With r2SCAN, we obtain for tetragonal Ti3PtN (I4/mcm, no. 140) an average Ti Bader charge of 1.53 e, an average Pt Bader charge of -2.62 e and an average N Bader charge of -1.96 e.
With r2SCAN+rVV10, we obtain for orthorhombic Fr3InP2 (Ibam, no. 72) an average Fr Bader charge of 0.69 e, an average In Bader charge of 0.76 e and an average P Bader charge of -1.41 e.
Calculations on orthorhombic Y3RhIr2In2Sn (Amm2, no. 38) with r2SCAN yield an average Y Bader charge of 1.70 e, an average Rh Bader charge of -1.32 e, an average Ir Bader charge of -1.92 e, an average In Bader charge of 0.03 e and an average Sn Bader charge of 0.00 e.
Calculations on monoclinic LaCu3Si2 (C2/m, no. 12) with r2SCAN yield an average La Bader charge of 1.48 e, an average Cu Bader charge of -0.20 e and an average Si Bader charge of -0.45 e.